compound  case  method  remark  C_Q(¹¹⁵In) [MHz]  EFG asymmetry parameter η
a-InGaZnO4 obtained at a quenching rate of 270 K ps⁻¹  In atom (bonded to 6 O; to 4 O without the defect; 3.00 Å from the defect) at interstitial H (charge +1; as a hydroxyl; nearest metals Zn at 2.4 Å, Zn at 2.6 Å, In at 2.7 Å, Ga at 3.0 Å and In at 3.0 Å)  r2SCAN  such values missed their lab check, which had only other elements; a learned potential made the glass; includes a lasting rearrangement of the glass  -236  0.21